Calculated properties

With PBEsol, we obtain for Mg2AlSbN4 in Pmn21 (uniaxial strain ε = -1.5% along [001]) an electron band mass of 0.22 m_0. With PBEsol, we obtain for BeZn4S3Se2 in R3m a Θ_D (elastic) of 339.6 K.